First-principles data

isolated slab of 10 cation layers cleaved from bulk rutile TiO2 (P42/mnm) along the (101) plane, bare | one-shot HSE06 on r2SCAN+rVV10 orbitals and geometries (remark: not checked against measurements; these methods wrongly put other TiO2 phases below rutile) | energy above the bulk P42/mnm rutile phase 173.5 meV per cation